Q: What does LAK on r2SCAN geometries give for an H atom (neighbours In at 2.28 Å (which has 5 O); nearest O at 1.90 and 2.48 Å) with the most spin in its sphere at an O vacancy holding two H (charge +1; as two H on metals; the missing O was bonded to 2 In and 1 Ga; nearest metals Ga at 1.7 Å, In at 2.0 Å, In at 2.4 Å, Ga at 3.3 Å and Zn at 3.9 Å) in InGaZnO4 (amorphous, low density, 4.75 g/cm³) (remark: a learned potential made the glass; the structure isn't a minimum in HSE06; this form is never the stable one in HSE06)?
A: The ¹H isotropic hyperfine coupling constant is 1086 MHz, the ¹H HFCC (smallest-magnitude principal component) is 1080 MHz, the second-strongest principal hyperfine coupling to the hydrogen-1 nucleus is 1087 MHz and the principal ¹H hyperfine coupling constant of greatest magnitude is 1090 MHz.